* NbWCr2N2 [P4mm]: PBEsol (remark: doubtful: it includes the strain energy of another functional's geometry) total energy minus that of the P4/nmm configuration in which 50% of pairs are unlike -0.944 meV/atom